Calculations on the (001) surface of orthorhombic Ca$_4$N$_2$S in Pnma with HSE06, as a correction to r2SCAN+rVV10 yield a HSE06 ionization potential of the most stable surface of 2.85 eV and an electron affinity χ calculated with HSE06 of -0.16 eV.

Calculations on the (110) surface of chalcopyrite silver selenogallate in I$\bar{4}$2d with HSE06, as a correction to r2SCAN+rVV10 yield a HSE06 ionization potential of the most stable surface of 5.99 eV and an electron affinity χ calculated with HSE06 of 4.47 eV.